Simulation summary

| crystal | case | theory | remark | isotropic ⁷³Ge hyperfine constant [MHz] | uniaxial part (A∥ − A_iso)/2 of the Ge-73 hyperfine tensor [MHz] |
|---|---|---|---|---|---|
| germanium | substitutional aluminum dopant paired with a substitutional sulfur dopant, at the measured lattice, charge 0, spin 1/2, about C3v symmetry, nucleus: Ge with 4 Ge at 2.45 Å, 7.92 Å from the atom with the most spin, mean of 6 alike | r²SCAN on HSE06 geometries | the cell is far too small for this state; sensitive to the k-mesh; the isotropic part lacks core polarization | -12.0 | -0.27 |